## La2O3 (R-3c), N substituting for O, 1 in 18
MN15 results
calculated ε(lowest unoccupied) − ε(highest occupied): 4.250 eV
net spin magnetic moment per cell: 1 μB
highest spin magnetic moment among all atomic sites: 0.521 μB

## Ta₂Hf₂S₄TeSe₃, 2D sheet
r2SCAN results
average DOS within approximately ±0.4 eV of the Fermi level: 0.366 states/eV per atom
E_mix (reference: HfTaS₂Se₂ and HfTaS₂Te₂ sheets of the same type): 0.995 meV/atom